{"formula": "HfO2", "sg": "Pca21", "case": "silicon incorporated on the hafnium sublattice complexed with an oxygen interstitial, most favourable atomic arrangement for each defect charge", "xc": "HSE06", "remark": "the supercell may bias an open shell's anisotropy; not checked against measurements", "lowest of the three principal elastic dipole components, charge +1, Fermi level pinned to the VBM (positive = lattice dilation) [eV]": -0.2, "median eigenvalue of Pij for q = +1 and EF = Ev (positive = lattice expansion) [eV]": 3.1, "most positive principal value of the elastic dipole tensor for charge state +1, Fermi level pinned at the VBM (positive for an expansive defect) [eV]": 18.5}
{"formula": "3C-SiC", "sg": "F-43m", "case": "manganese incorporated on the silicon sublattice, most favourable atomic arrangement for each defect charge", "xc": "r2SCAN", "remark": "not checked against measurements", "lowest principal elastic dipole moment at charge 0 (positive sign: defect expands the lattice) [eV]": 1.4, "second-largest principal component of the elastic dipole tensor for charge state 0 (positive if the defect expands the lattice) [eV]": 1.4, "largest principal value of the elastic dipole tensor in charge state 0 (positive for lattice expansion) [eV]": 8.1}